First-principles data

When an Ag_Hg center in MnHgO₃ (space group Pm-3m, #221) (25% Ag doping) is calculated with PBE (remark: doubtful), the DOS near EF (about ±0.4 eV) is 0.462 states/eV per atom and the degree of spin polarisation around EF is 62.97 %.
When V substituting for Ti in Hf3ZrTi2N6 (space group P-1) (1 in 4) is calculated with r2SCAN, the DOS near EF (about ±0.4 eV) is 0.338 states/eV per atom, the degree of spin polarisation around EF is -6.41 % and the highest spin magnetic moment among all atomic sites is 1.711 μB.
We ran PBEsol on a neutral V_Cu center (next to 4 Al, 2 Cu and 6 Ni) in Al₂Cu₃Ni₃ (space group P-4m2, #115) (supercell of 32 atoms) and found that its DOS near EF (about ±0.4 eV) is 0.388 states/eV per atom.
When a neutral V_Ta center (site 2 of 2) in NbTa₃C₄ (space group I4/mmm, #139) (supercell of 32 atoms) is calculated with r2SCAN, the DOS near EF (about ±0.4 eV) is 0.296 states/eV per atom.
We ran RPBE on HfTi2N3 (space group I4/mmm) and found that its DOS near EF (about ±0.4 eV) is 0.393 states/eV per atom.
When CaCoAuAl9 (space group P-6m2) is calculated with PBE, the DOS near EF (about ±0.4 eV) is 0.337 states/eV per atom.
We ran optB88-vdW on Pb₂Ge₂Se₂STe₃ (space group Cm, #8) and found that its DOS near EF (about ±0.4 eV) is 0.482 states/eV per atom.
We ran PBE+D3(BJ) on Nb substituting for Ta in TaWS3Se (space group P3m1) (1 in 4) and found that its DOS near EF (about ±0.4 eV) is 0.350 states/eV per atom.
When a Bi_Se center (next to 2 Ta and 1 Zr) in a sheet of TaZrHfSe₆ (1/18 substitution) is calculated with r2SCAN, the DOS near EF (about ±0.4 eV) is 0.299 states/eV per atom.
We ran TPSS on a neutral C_N center in Hf₂CN (space group R-3m, #166) (supercell of 28 atoms) and found that its DOS near EF (about ±0.4 eV) is 0.218 states/eV per atom.
We ran LAK on a neutral V_Hf center (site 1 of 2) in TiHf₂N₃ (space group P-3m1, #164) (supercell of 48 atoms) and found that its DOS near EF (about ±0.4 eV) is 0.309 states/eV per atom.
We ran r2SCAN on MnHf₂Ta₃Sb₂ (space group Pm, #6) and found that its DOS near EF (about ±0.4 eV) is 0.714 states/eV per atom, its degree of spin polarisation around EF is -7.96 % and its highest spin magnetic moment among all atomic sites is 3.107 μB.
When Li2AgSn (space group Fm-3m) is calculated with LAK, the DOS near EF (about ±0.4 eV) is 0.276 states/eV per atom.
When Ge₃Sn (space group P3m1, #156) is calculated with PBE, the DOS near EF (about ±0.4 eV) is 0.117 states/eV per atom.
We ran LDA on Ga substituting for Ni in PtNiAl3 (space group P3m1) (1 in 6) and found that its DOS near EF (about ±0.4 eV) is 0.218 states/eV per atom.
When a neutral V_Sn center in SnInAg₆ (space group P4/mmm, #123) (supercell of 32 atoms) is calculated with PBEsol, the DOS near EF (about ±0.4 eV) is 0.303 states/eV per atom.
We ran WC on NbTa₂N₃ (space group P-6, #174) (remark: doubtful) and found that its DOS near EF (about ±0.4 eV) is 0.126 states/eV per atom.
When a neutral V_O center (site 2 of 4) in Ti₃NbO₈ (space group P2/m, #10) (supercell of 24 atoms) is calculated with GFN1-xTB (tight binding), the DOS near EF (about ±0.4 eV) is 0.548 states/eV per atom.
When a neutral Ti_Sb center in Al₂TiZrSb₂ (space group F222, #22) (supercell of 36 atoms) is calculated with PBE, the DOS near EF (about ±0.4 eV) is 0.575 states/eV per atom.
We ran revPBE on a S_P center in Ga₂NP (space group P3m1, #156) (25% S doping, -4.5% biaxial strain in the (0001) plane) and found that its DOS near EF (about ±0.4 eV) is 0.143 states/eV per atom.
We ran PBE on V substituting for Zr in AlZr (space group P-6m2) (1 in 18) and found that its DOS near EF (about ±0.4 eV) is 1.002 states/eV per atom.
When PtRu₅ (space group P-6m2, #187) (with +1.5% equibiaxial strain applied parallel to (0001)) is calculated with PBEsol, the DOS near EF (about ±0.4 eV) is 0.980 states/eV per atom.
We ran PBEsol on an Ag_Pb center in PbBi₂Ca (space group P4/mmm, #123) (12.5% Ag doping) and found that its DOS near EF (about ±0.4 eV) is 0.478 states/eV per atom.
We ran PBE on a neutral Si-on-Mo antisite in MoSi3C4 (space group P3m1) (32-atom cell) and found that its DOS near EF (about ±0.4 eV) is 0.227 states/eV per atom.